Within DFT-PBE, the (110) surface of Ti2PdZn in P4mm (9.0 Å film) is found to have a workfunction of 4.32 eV.